Simulation summary

r²SCAN+rVV10 run on Pbcn-phase HfO₂ supercell with substitutional doping of 6.25 V per 100 cations and 3.12 N per 100 anions, fully relaxed, single Hf₃₀V₂O₆₂N₂ SQS finished: mean Bader charge of V = 2.23 e, mean Bader charge of Hf = 2.73 e, mean Bader charge of O = -1.35 e, mean Bader charge of N = -1.25 e
r²SCAN with HSE06 band edges run on B-Ta₂O₅, Ge atom occupying a Ta lattice site (Ge_Ta) (remark: the carriers may be the host's own; a charge may not be stable; a further charge may be stable; this method missed its lab check) finished: highest stable charge = 1 e
rev-vdW-DF2 run on atomic F adsorbed on Si-terminated ZrSi2(021) (axes c < a < b) (remark: this method missed its lab check) finished: adsorption energy (negative if bound) = -5.38 eV, formation energy (against HF(g) and H2(g)) = -1.48 eV
transition-state theory on HSE06-D3(BJ)//r²SCAN+rVV10 run on NH₂/NH-terminated amorphous Si₃N₄ (4.3 NH₂/nm², 4.3 NH/nm²), reaction CHO2* + H* → H2 + CO2* at a full inhibitor layer of HCOOH (bound by HCOOH + NH2* → CHO2* + NH3; 4.3 per nm²), supercell area of 1.16 nm² (remark: r2SCAN+rVV10 missed its lab check on layers' densities and losses; its edge-sharing tetrahedra may be unusually reactive; one patch of a glass that a learned potential made; the slab has a lower form) finished: Arrhenius activation energy of the forward reaction (250 °C) = 3.64 eV, log10 of the rate constant of the forward reaction in s⁻¹ (250 °C) = -21.5, log10 of the reverse rate constant in s⁻¹ (250 °C) = 6.0
r²SCAN+rVV10 on rescaled PBEsol geometries run on Mo (space group Im-3m, #229), tin as a solute on the (110) face, (5 4 -1) vicinal without reconstruction, 11.5 Å wide terraces separated by steps running along [1-11], Sn–Sn spacing 8.1 Å parallel to the steps, with respect to Sn replacing an outermost-layer Mo atom midway between steps (remark: not checked against measurements) finished: site energy (in place of a step-edge Mo atom) = -0.25 eV, site energy (in place of a top-layer Mo atom at the step's foot) = 1.37 eV, site energy (attached to the step as an adatom, with the extra Mo atom at the bulk's energy) = -0.03 eV, site energy (as an adatom on the terrace, with the extra Mo atom at the bulk's energy) = 0.82 eV
PBEsol (partly with r²SCAN force constants) + T-matrix and Boltzmann transport run on alpha-Al₂O₃, Se atom occupying an O lattice site (Se_O), direction-averaged value for charge-neutral defects (remark: the same calculation in r2SCAN missed its lab check) finished: lattice thermal conductivity at 300 K (1e17 defects/cm³) = 36.4 W/(m K), lattice thermal conductivity at 300 K (1e18 defects/cm³) = 36.3 W/(m K), lattice thermal conductivity at 300 K (1e19 defects/cm³) = 34.6 W/(m K), lattice thermal conductivity at 300 K (1e20 defects/cm³) = 26.0 W/(m K), lattice thermal conductivity at 300 K (1e21 defects/cm³) = 12.8 W/(m K)
LAK on r²SCAN geometries run on bulk InP (F-43m) in which Ge substitutes for 6.25% of the P (N_Ge = 1.2×10²¹ cm⁻³), periodic doping, neutral charge state, lattice vectors held at pristine r2SCAN+rVV10 values, SOC off (remark: the same calculation in HSE06 missed its lab check) finished: calculated change in the band gap (undoped host with as many holes in jellium) = 0.018 eV, rise of the absorption edge (undoped host with as many holes in jellium) = 0.477 eV, optical effective mass (undoped host with as many holes in jellium) = 0.581 m_e, unscreened plasma energy (undoped host with as many holes in jellium) = 1.71 eV
HSE06 hybrid DFT run on SiO₂/Si(001) interface, added N atom (bonded to 3 Si at 1.79 to 1.85 Å; 1.2 Å into the Si from the interface) at a Si dangling bond (backed by three Si, a model of the Pb1 centre) with N in place of the Si (charge 0; 1.2 Å into the Si from the interface) in a stack (remark: one small model of the interface) finished: intrinsic-atomic-orbital (IAO) charge of N (ground state) = -1.02 e
HSE06 hybrid DFT run on an adatom of S on free-standing monolayer 2H-MoS2 (remark: not checked against measurements) finished: formation energy when neutral (from α-S) = 1.15 eV, formation energy when neutral (Mo-rich) = 2.61 eV, formation energy when neutral (S-rich) = 1.15 eV
r²SCAN-D4//ωB97X-D3(BJ) run on gaseous RuOBr4, name: tetrabromooxoruthenium (remark: not checked against measurements) finished: vertical ionization energy = 9.07 eV, adiabatic ionization energy (the cation is rearranged) = 9.39 eV, vertical electron affinity = 3.42 eV, adiabatic electron affinity = 4.12 eV, anion vertical detachment energy = 4.27 eV
RPBE ΔSCF on r²SCAN+rVV10 geometries run on pristine RuAl(110), Si atom (bonded to 4 Br) of intact adsorbed SiBr4, surface coverage 1.00 nm⁻² (remark: not checked against measurements; at best metastable, as a reacted form is lower) finished: core-level Si 2p3/2 binding-energy shift (relative to Si bonded to 4 Br in gaseous SiBr4, after adding the adsorbate-free surface's work function) = -2.59 eV
scalar-relativistic r²SCAN run on pair of neutral Al and Cl atoms in vacuum, lowest-energy electronic solution found, vs. two non-interacting atoms (remark: not checked against measurements) finished: interaction energy (1.5 Å apart) = 2.737 eV, interaction energy (1.6 Å apart) = -0.565 eV, interaction energy (1.8 Å apart) = -3.940 eV
transition-state theory on rev-vdW-DF2//r²SCAN+rVV10 (no better than guessing on published processes) run on bare copper(111) versus amorphous HfO₂, OH coverage 6.7 nm⁻², initial uptake of (cyclopentadienyl)tris(dimethylamido)hafnium after the inhibitor 3-hexyne (100 Pa; a layer with a one-molecule gap in each cell wherever it stays), precursor pressure at the surface 10 Pa (remark: this method missed its lab check on sticking probabilities; first steps on ideal surfaces, not a film's selectivity; one patch of a glass that a learned potential made; this approach missed its lab check on selectivity; uptake on Cu(111) is rough) finished: log10 of the uptake rate on Cu(111) over that on HfO2 (150 °C) = -1.6, log10 of the uptake rate on Cu(111) over that on HfO2 (250 °C) = -8.5, log10 of the uptake rate on Cu(111) over that on HfO2 (350 °C) = -2.8
rev-vdW-DF2//r²SCAN+rVV10 run on hydroxylated (101) surface of α-cristobalite SiO₂, 4.9 OH nm⁻², all single silanols, reaction O-WF5* + BEt3 → O-WEtF4* + BEt2F (ligand swap with a co-reactant; following O-H* + WF6 → O-WF5* + HF; the grafted W is bonded to one O of the surface), surface supercell of 1.63 nm² (remark: not checked against measurements) finished: adsorption energy before reaction (negative if bound) = -0.49 eV, reaction energy (from the separated reactants to the separated products) = 0.16 eV, reaction energy (from the separated reactants to the separated products, at the best site found) = 0.01 eV, reaction energy (from the separated reactants to the adsorbed products, before desorption) = -0.15 eV, desorption energy of the gaseous product = 0.32 eV
LAK on r²SCAN geometries run on In-Ga-Zn oxide (amorphous, 4:1:1 metal atomic ratio), O atom (bonded to 3 In at 2.06 to 2.13 Å), pristine structure from quench run 1 (remark: such values missed their lab check; a learned potential made the glass) finished: quadrupole coupling C_Q of ¹⁷O = 3.73 MHz
B3LYP-D4/C-PCM run on the intermediate in the aqueous cleavage of the Y-O bond of Y(OH)F(H2O)-OY(OH)2(H2O) (a cluster model of Y2O3) by HF with H3O⁺, 3 further explicit waters, etchant at 1 mol/L, its parts already together, a path on which the metal first binds the new group; at this point: with the bond whole and a new group other than water on the metal finished: Y-O distance (bond to the leaving group) = 2.259 Å
PBEsol ΔSCF on r²SCAN+rVV10 geometries run on bare NiAl(110), O atom (in C3NiO3; bonded to C; O-C 1.14 Å) of reacted Ni(CO)4 (split into C3NiO3 (on Al and Ni) and CO (on Ni)), coverage 1.08 per nm² (remark: not checked against measurements; other products may be lower; a charge-transfer final state, so the main line may lie higher) finished: core-level O 1s binding-energy shift (relative to O bonded to C in gaseous Ni(CO)4, after adding the adsorbate-free surface's work function) = -2.61 eV
r²SCAN-D4//ωB97X-D3(BJ) run on gaseous CHClBr, name: bromochloromethyl radical (remark: not checked against measurements) finished: vertical ionization energy = 8.47 eV, vertical electron affinity = 0.25 eV, adiabatic electron affinity = 1.38 eV, anion vertical detachment energy = 2.37 eV
RPBE//r²SCAN+rVV10 run on otherwise H-covered 4H-SiC(0001) with bilayer steps, reaction BH3(g) → BH2* + H* (dissociative adsorption) at two neighbouring atoms of a step's edge (bare C and bare C), 2.62 nm² cell (remark: r2SCAN+rVV10 missed its lab check on barriers; a spin crossing wasn't calculated) finished: activation barrier (from the adsorbed state) = 0.03 eV, transition-state energy (relative to the separated reactants) = -0.24 eV, reverse barrier = 3.57 eV
r²SCAN+rVV10 run on pseudomorphic Ru on monolayer h-BN finished: biaxial misfit strain (positive if stretched) (against its own hcp (0001)) = -7.3 %
DFT (PBEsol) run on LiRhAl₂ (space group Fm-3m, #225), after r2SCAN structural relaxation finished: product ρλ of resistivity and mean free path (constant mean free path) = 8.36 ×10⁻¹⁶ Ω m²
r²SCAN+rVV10 run on SiH4 adsorbed on Si(111), with one CH3 on each top Si atom, coverage 0.87 per nm², intact finished: deformation energy of the surface = 0.00 eV, deformation energy of the adsorbate = 0.00 eV, interaction energy of the deformed adsorbate and surface = -0.15 eV, nonlocal dispersion term of the adsorption energy = -0.10 eV, zero-point energy change on adsorption = 0.02 eV, highest harmonic wavenumber of the adsorbate = 2239 cm-1
optB88-vdW//r²SCAN+rVV10 run on pristine TiN(100), reaction [C4H7O]* + Ru(tmm)(CO)3 → [C4H7O]Ru(tmm)(CO)2* + CO (Ru(tmm)(CO)3 = tricarbonyl(trimethylenemethane)ruthenium) at a full inhibitor layer of butanal (bound by butanal → C4H7O* + ½ H2; 5.6 per nm²), supercell area of 1.78 nm² (remark: not checked against measurements; the separated products may be too high) finished: reaction energy (from the separated reactants to the separated products) = 2.11 eV
r²SCAN+rVV10 run on polar orthorhombic (Pca21) ZrO₂ with Ge on 6.25% of the cation sites, (111) film, εxx = εyy = 0%, single SQS cell (Zr₃₀Ge₂O₆₄) finished: density = 6.001 g/cm³, effective polar phonon frequency = 293 cm-1
DFT-LDA run on an antiparallel bilayer of PtSe2 on HfSe2 in AbC BaC stacking, sites lettered from the bottom, anions in capitals, strained to a common lattice (remark: not checked against measurements) finished: energy relative to AbC AcB stacking = 23.99 meV per unit cell, interlayer spacing between the facing atomic planes = 2.929 Å, electrostatic potential step (vacuum above minus below) = -231.6 mV, interlayer shear mode of rigid layers = 11.7 cm-1, interlayer breathing mode of rigid layers = 26.3 cm-1
r2SCAN meta-GGA run on amorphous InSnZnO with metal composition In:Sn:Zn = 3:1:2 in atomic ratio (remark: a learned potential made the glass; not checked against measurements) finished: share of Zn atoms with coordination number 3 = 3 %, share of Zn atoms with coordination number 4 = 61 %, share of Zn atoms with coordination number 5 = 33 %, share of Zn atoms with coordination number 6 = 2 %
RPBE//rev-vdW-DF2 run on SiI₂N(CH₃)₂* → N(CH₃)₂* + SiI₂* on Si-terminated NbSi₂(10-12) finished: activation barrier from the adsorbed reactant = 0.53 eV
a collision-limit estimate on ωB97M(2)//PBE0-D3(BJ) run on gas-phase reaction BMe(NH2)2 → B(NH2)2 + Me (remark: not checked against measurements) finished: log10 of an upper bound on the high-pressure rate constant in s⁻¹ (200 °C) = -30.4, log10 of an upper bound on the high-pressure rate constant in s⁻¹ (300 °C) = -21.9, log10 of an upper bound on the high-pressure rate constant in s⁻¹ (400 °C) = -15.8
optB88-vdW//rev-vdW-DF2 run on reaction Ir(CO)₃* + AlH₃Cl* → IrH(CO)₃* + AlH₂Cl* on the Al/Ir-terminated IrAl(110) surface (remark: the same calculation in rev-vdW-DF2 missed its lab check; a bond is so stretched that an adsorbate may be little more than its pieces) finished: activation barrier from the separately adsorbed reactants = 0.83 eV
PBEsol with a finer k-mesh on r²SCAN+rVV10 geometries run on shorted FeCAP made of (001)-oriented Pca21 Hf₀.₅Zr₀.₅O₂ and W(110) electrodes, 8 cation layers thick, ordered alloy, bcc W strained to match the film, abrupt single-domain model, polarization referenced to cubic fluorite, top interface with all outermost cations replaced by La and 1/2 O removed per outermost cation, polarization pointing toward that interface (remark: the same calculation in HSE06 missed its lab check) finished: electron barrier (interface that the polarization points away from) = 1.29 eV, electron barrier (interface that the polarization points toward) = 1.35 eV, hole barrier (interface that the polarization points away from) = 2.74 eV, hole barrier (interface that the polarization points toward) = 2.68 eV
PBE0-D3(BJ)/SMD//B3LYP-D4 with 12 explicit outer waters run on the aqueous equilibrium [HfF4(H2O)2] + F⁻ ⇌ [HfF5(H2O)2]⁻ (remark: the same calculation in ωB97M-V/SMD missed its lab check; the method's mean absolute error on like measurements is 2.2 log units) finished: log10 of the binding constant at 25 °C = 2.7
r2SCAN meta-GGA run on B at the Rh/TaN coincidence phase boundary, (111) plane of Rh against the Ta-terminated (0001) plane of WC-type TaN, area per solute 1.00 nm², supercell with 16:13 surface cells, rotation angle 13.9°, in-plane strains in TaN of 1.5% and 1.5% (remark: not checked against measurements; an idealized interface, with no sites tried inside the TaN) finished: segregation energy from an interstitial site in bulk Rh (negative if bound) (most stable site) = -0.27 eV